Ni vacancy on Ni/Si-terminated fluorite NiSi2(110), ideal, unreconstructed surface; RPBE (remark: not checked against measurements; its lowest form is Si vacancy plus Si on Ni's site; which defect holds an off-stoichiometry is unsure; this ideal face wouldn't be stable in equilibrium); effective formation energy (stoichiometric bulk reference, 300 °C) 0.04 eV
surface Os vacancy on Os/Si-terminated OsSi(110) (CsCl structure), ideal, unreconstructed surface; r2SCAN + transition-state theory with r2SCAN vibrations (remark: this method missed its lab check on pure metals' adatoms; uses lower magnetic states in which it wasn't relaxed; this ideal face wouldn't be stable in equilibrium); log10 D_defect (cm²/s) at 300 °C, ⊥ [001] -30.5
monoclinic (P21/c) HfO2 with Si on 6.25% of the cation sites, with the dopants filling adjacent cation planes in turn, normal to the polar phase's c axis, stress-free, Hf30Si2O64 cell; HSE06 (remark: not checked against measurements); pseudocubic short-axis length 5.103 Å; pseudocubic lattice parameter b_pc, with a_pc ≤ b_pc ≤ c_pc 5.115 Å; longest pseudocubic lattice parameter 5.340 Å
clean W(110) surface, tricarbonyl(trimethylenemethane)ruthenium adsorbed on a full inhibitor layer of butanethiol (bound by BuSH → C4H9* + S* + ½ H2; 2.7 per nm²), less one molecule per cell,, cell footprint 1.48 nm²; rev-vdW-DF2//r2SCAN+rVV10 (remark: not checked against measurements; the inhibitors move aside, over an unknown barrier); molecular adsorption energy (negative if bound) -3.52 eV
a single Cu adatom on Co(0001) with Ta in a quarter of its top layer; r2SCAN+rVV10 (remark: this method missed its lab check on metal adatoms; the added element's arrangement is assumed); ΔE_ads from the free atom (negative = exothermic) -3.836 eV
amorphous In2O3, In atom (bonded to 6 O; 2.62 Å from the defect) at an O vacancy holding two H (charge +2; as one H on metal and a hydroxyl; the missing O was bonded to 4 In; nearest metals In at 2.0 Å, In at 2.3 Å, In at 2.4 Å, In at 3.0 Å and In at 3.7 Å); LAK on r2SCAN geometries (remark: such values missed their lab check, which had only other elements; a learned potential made the glass); C_Q (e²qQ/h) of ¹¹⁵In -184 MHz
wurtzite GaN in P63mc, Si on Ga's site next to interstitial H, charge 0, Cs symmetry, local vibrational mode: the 11th highest of 11, in a phonon gap; r²SCAN (remark: its lab check passed, but had no case like this); wave number within the harmonic approximation 393 cm^-1; harmonic LVM frequency ω with ³⁰Si instead of ²⁸Si as the defect Si atom 386 cm^-1
bare monoclinic WO3(001), ordered monolayer of the alcohol C10H5F17O (R-OH → RO* + H*, R = 1H,1H,2H,2H-perfluorodecyl, H* on a surface anion), 1.84 molecules per nm², 1 per cell; rev-vdW-DF2 (remark: this kind of calculation missed its lab check; such changes were mostly too negative; protons moved, so the layer isn't quite the equation's product); work function change upon coating (vacuum level shift, no band bending) -0.43 eV